At the DFT (PBEsol) level, K2Li8TaNbO10 [P1] (remark: doubtful) shows a direction-averaged hole mass mh (harmonic mean) of 2.485 m₀.

According to DFT (PBE), a sheet of Zr2PtSe2S4 has a direction-averaged hole mass mh (harmonic mean) of 0.459 m₀ and a ΔE_mix vs. isostructural 2D Zr3Se2S4 and 2D Pt3Se2S4 of 77.01 meV per atom.

According to PBE+U, Bi1 O4 V1 [P4/nbm] has a direction-averaged hole mass mh (harmonic mean) of 0.544 m₀.

At the DFT (PBEsol) level, ordered Al0.25Sc0.5In0.125Ga0.125N [Cmmm] shows a direction-averaged hole mass mh (harmonic mean) of 0.282 m₀ and a ΔE_mix vs. I4/mmm AlSc2InN4 and I4/mmm AlSc2GaN4 of -7.157 meV per atom.

At the DFT (PBE) level, La3 Nb2 O14 Y3 [C2] shows a direction-averaged hole mass mh (harmonic mean) of 1.760 m₀.

According to TASK, O6 Pb1 Sr2 Zr1 [Fm-3m] (remark: doubtful) has a direction-averaged hole mass mh (harmonic mean) of 0.663 m₀.

According to RPBE+D3+SOC, Al1 Ga1 In1 P3 [P3m1] has a direction-averaged hole mass mh (harmonic mean) of 0.260 m₀.

According to DFT (PBEsol), Al3 As1 Sb2 [Imm2] has a direction-averaged hole mass mh (harmonic mean) of 0.196 m₀.

At the DFT (PBEsol) level, ordered BaTe0.75S0.25 [Pm-3m] shows a direction-averaged hole mass mh (harmonic mean) of 0.382 m₀, a maximum zone-centre vibrational frequency of the computational cell of 119.0 cm^-1 and a ΔE_mix vs. Fm-3m BaS and Fm-3m BaTe of 61.00 meV per atom.

According to DFT (PBEsol), ZnSiN2 [R3m] has a direction-averaged hole mass mh (harmonic mean) of 0.561 m₀, a Voigt–Reuss–Hill shear modulus of 93.26 GPa, a modulus of elasticity (Hill average) of 239.6 GPa, a C11 of 336.3 GPa and a C12 of 121.8 GPa.

According to MS2, Ge1 O12 Si4 Sn1 [C2] (remark: doubtful) has a direction-averaged hole mass mh (harmonic mean) of 2.969 m₀.

At the MS2 level, ordered ScTa0.5Nb0.5O4 [C222] (remark: doubtful) shows a direction-averaged hole mass mh (harmonic mean) of 1.904 m₀.